Calculated properties

- CaSnO<sub>3</sub>, (110)-oriented slab, ~12 Å thick, indexed on the ordered crystal's axes: PBEsol+D3(BJ) calculated electronic band gap 1.55 eV
- CoNiGe4 (Fmmm), neutral Ge interstitial, 24-atom cell, from the pure elements: PBEsol formation energy E<sub>f</sub> 3.19 eV
- Mg<sub>5</sub>Y (#123): PBEsol formation energy per atom -0.04 eV/atom
- Co<sub>2</sub>PtNi<sub>3</sub> (#166): r2SCAN net magnetic moment μ 1.10 μB/atom
- NbNiB<sub>2</sub> (#62): r2SCAN cell volume per atom 9.6 Å³ per atom
- TiNbO<sub>4</sub> (#8), neutral V<sub>Nb</sub> (site 2 of 3), vs. pure elements, 36 atoms/cell: LDA (remark: doubtful: it includes the strain energy of another functional's geometry) formation energy E<sub>f</sub> 3.25 eV
- LaNbSi3 (P63/mmc), (11-20) surface, 9.3 Å film: HSE06 density of electronic states g(E) within roughly 0.2 eV on either side of the Fermi level 0.615 states/eV per atom
- HfTa<sub>4</sub>Nb<sub>5</sub> (#123), (101) facet, 12.9-Å-thick slab: r2SCAN mean nearest-neighbour distance 2.770 Å, extent of the slab's atomic coordinates along the surface normal 11.87 Å, shortest interatomic distance d<sub>min</sub> 2.636 Å
- CaY<sub>5</sub>Se<sub>6</sub> (#12): r2SCAN a 7.072 Å, unit-cell edge length b 12.28 Å, c lattice constant 7.070 Å, density 5.501 g/cc, mean nearest-neighbour distance 2.883 Å, β (conventional cell) 109.6 deg
- ScAlGe (#63): PBEsol cell volume per atom 17.6 Å³ per atom
- Li<sub>14</sub>Mn<sub>2</sub>O<sub>9</sub> (#147): r2SCAN net magnetic moment μ 0.40 μB/atom
- WCrMn<sub>4</sub> (#216): PBEsol+DMFT largest local d moment surviving at long times in the paramagnet 0.790 μ_B, maximum equal-time d-shell moment 2.264 μ_B